Computed values

r2SCAN run on Sn₃PtSr [No. 107] finished: volume-normalized absorption cross section of a small nanosphere in water (400–700 nm) = 14 μm²/μm³, volume-normalized absorption cross section of a small nanosphere in water (700–1350 nm) = 5.3 μm²/μm³
r2SCAN run on Sn₂MgScBa [No. 119] finished: volume-normalized absorption cross section of a small nanosphere in water (400–700 nm) = 14 μm²/μm³, volume-normalized absorption cross section of a small nanosphere in water (700–1350 nm) = 5.0 μm²/μm³
r2SCAN run on Y₄GeS₃ [No. 139] finished: volume-normalized absorption cross section of a small nanosphere in water (400–700 nm) = 19 μm²/μm³, volume-normalized absorption cross section of a small nanosphere in water (700–1350 nm) = 20 μm²/μm³
r2SCAN run on Ir₄Ca₃Ge₄ [No. 71] finished: volume-normalized absorption cross section of a small nanosphere in water (400–700 nm) = 19 μm²/μm³, volume-normalized absorption cross section of a small nanosphere in water (700–1350 nm) = 5.8 μm²/μm³
r2SCAN run on Sr4Pt2Zn3 [C2/m] finished: volume-normalized absorption cross section of a small nanosphere in water (400–700 nm) = 33 μm²/μm³, volume-normalized absorption cross section of a small nanosphere in water (700–1350 nm) = 6.6 μm²/μm³
r2SCAN run on In₄Mg₃ [No. 139] finished: volume-normalized absorption cross section of a small nanosphere in water (400–700 nm) = 4.6 μm²/μm³, volume-normalized absorption cross section of a small nanosphere in water (700–1350 nm) = 1.4 μm²/μm³
r2SCAN run on Ga₆AuY [No. 123] finished: volume-normalized absorption cross section of a small nanosphere in water (400–700 nm) = 10 μm²/μm³, volume-normalized absorption cross section of a small nanosphere in water (700–1350 nm) = 3.5 μm²/μm³
r2SCAN run on ZrTiNi2 [R-3m] finished: volume-normalized absorption cross section of a small nanosphere in water (400–700 nm) = 13 μm²/μm³, volume-normalized absorption cross section of a small nanosphere in water (700–1350 nm) = 4.8 μm²/μm³
r2SCAN run on Al₄AuSr₂Si₃ [No. 115] finished: volume-normalized absorption cross section of a small nanosphere in water (400–700 nm) = 14 μm²/μm³, volume-normalized absorption cross section of a small nanosphere in water (700–1350 nm) = 4.3 μm²/μm³
r2SCAN run on Zn₂Sm [No. 74] finished: volume-normalized absorption cross section of a small nanosphere in water (400–700 nm) = 22 μm²/μm³, volume-normalized absorption cross section of a small nanosphere in water (700–1350 nm) = 5.9 μm²/μm³
r2SCAN run on GaIn₂Rh₃ [No. 65] finished: volume-normalized absorption cross section of a small nanosphere in water (400–700 nm) = 18 μm²/μm³, volume-normalized absorption cross section of a small nanosphere in water (700–1350 nm) = 6.7 μm²/μm³
r2SCAN run on HfYCa₂P₄ [No. 10] finished: volume-normalized absorption cross section of a small nanosphere in water (400–700 nm) = 20 μm²/μm³, volume-normalized absorption cross section of a small nanosphere in water (700–1350 nm) = 8.7 μm²/μm³
r2SCAN+rVV10 run on Ag5SiTe6 [C2/m] finished: volume-normalized absorption cross section of a small nanosphere in water (400–700 nm) = 19 μm²/μm³, volume-normalized absorption cross section of a small nanosphere in water (700–1350 nm) = 7.9 μm²/μm³
r2SCAN run on SnRh₂Si [No. 14] finished: volume-normalized absorption cross section of a small nanosphere in water (400–700 nm) = 13 μm²/μm³, volume-normalized absorption cross section of a small nanosphere in water (700–1350 nm) = 5.9 μm²/μm³
r2SCAN run on YMg2CBi [P4/mmm] finished: volume-normalized absorption cross section of a small nanosphere in water (400–700 nm) = 11 μm²/μm³, volume-normalized absorption cross section of a small nanosphere in water (700–1350 nm) = 2.9 μm²/μm³
r2SCAN run on AuSr₂Ge [No. 123] finished: volume-normalized absorption cross section of a small nanosphere in water (400–700 nm) = 33 μm²/μm³, volume-normalized absorption cross section of a small nanosphere in water (700–1350 nm) = 5.2 μm²/μm³
r2SCAN run on RuNiCa₂Ge₂ [No. 115] finished: volume-normalized absorption cross section of a small nanosphere in water (400–700 nm) = 20 μm²/μm³, volume-normalized absorption cross section of a small nanosphere in water (700–1350 nm) = 6.1 μm²/μm³
r2SCAN run on Al₂Fe₃Si [No. 164] finished: volume-normalized absorption cross section of a small nanosphere in water (400–700 nm) = 18 μm²/μm³, volume-normalized absorption cross section of a small nanosphere in water (700–1350 nm) = 7.0 μm²/μm³
r2SCAN run on Ir₄MgSi₆ [No. 121] finished: volume-normalized absorption cross section of a small nanosphere in water (400–700 nm) = 8.4 μm²/μm³, volume-normalized absorption cross section of a small nanosphere in water (700–1350 nm) = 7.4 μm²/μm³
r2SCAN run on Sn₂Pd₆As [No. 189] finished: volume-normalized absorption cross section of a small nanosphere in water (400–700 nm) = 18 μm²/μm³, volume-normalized absorption cross section of a small nanosphere in water (700–1350 nm) = 4.3 μm²/μm³
r2SCAN run on Ga₁₂InY₄ [No. 229] finished: volume-normalized absorption cross section of a small nanosphere in water (400–700 nm) = 10 μm²/μm³, volume-normalized absorption cross section of a small nanosphere in water (700–1350 nm) = 3.1 μm²/μm³
r2SCAN run on Cu₂PtMg₈ [No. 12] finished: volume-normalized absorption cross section of a small nanosphere in water (400–700 nm) = 14 μm²/μm³, volume-normalized absorption cross section of a small nanosphere in water (700–1350 nm) = 3.1 μm²/μm³
r2SCAN run on TaRhPt3 [C2/c] finished: volume-normalized absorption cross section of a small nanosphere in water (400–700 nm) = 9.2 μm²/μm³, volume-normalized absorption cross section of a small nanosphere in water (700–1350 nm) = 4.1 μm²/μm³
r2SCAN run on Cu₂Pd₆Hf [No. 12] finished: volume-normalized absorption cross section of a small nanosphere in water (400–700 nm) = 15 μm²/μm³, volume-normalized absorption cross section of a small nanosphere in water (700–1350 nm) = 4.1 μm²/μm³
r2SCAN run on Zn₂AuPt [No. 65] finished: volume-normalized absorption cross section of a small nanosphere in water (400–700 nm) = 22 μm²/μm³, volume-normalized absorption cross section of a small nanosphere in water (700–1350 nm) = 3.5 μm²/μm³
r2SCAN run on Cu₄Ni₂Sr₃P₆ [No. 71] finished: volume-normalized absorption cross section of a small nanosphere in water (400–700 nm) = 23 μm²/μm³, volume-normalized absorption cross section of a small nanosphere in water (700–1350 nm) = 10 μm²/μm³
r2SCAN run on RuTcHf₂ [No. 225] finished: volume-normalized absorption cross section of a small nanosphere in water (400–700 nm) = 8.1 μm²/μm³, volume-normalized absorption cross section of a small nanosphere in water (700–1350 nm) = 8.4 μm²/μm³
r2SCAN+rVV10 run on Bi₂La₄AsSe [No. 10] finished: volume-normalized absorption cross section of a small nanosphere in water (400–700 nm) = 11 μm²/μm³, volume-normalized absorption cross section of a small nanosphere in water (700–1350 nm) = 4.0 μm²/μm³
r2SCAN run on Pd₂Sc₂La [No. 139] finished: volume-normalized absorption cross section of a small nanosphere in water (400–700 nm) = 25 μm²/μm³, volume-normalized absorption cross section of a small nanosphere in water (700–1350 nm) = 6.0 μm²/μm³
r2SCAN run on La2Ni3Ga2 [Cmcm] finished: volume-normalized absorption cross section of a small nanosphere in water (400–700 nm) = 15 μm²/μm³, volume-normalized absorption cross section of a small nanosphere in water (700–1350 nm) = 4.9 μm²/μm³
r2SCAN run on AlPd₂Sr [No. 166] finished: volume-normalized absorption cross section of a small nanosphere in water (400–700 nm) = 32 μm²/μm³, volume-normalized absorption cross section of a small nanosphere in water (700–1350 nm) = 4.8 μm²/μm³
r2SCAN run on TiFe2B4 [Immm] finished: volume-normalized absorption cross section of a small nanosphere in water (400–700 nm) = 15 μm²/μm³, volume-normalized absorption cross section of a small nanosphere in water (700–1350 nm) = 5.5 μm²/μm³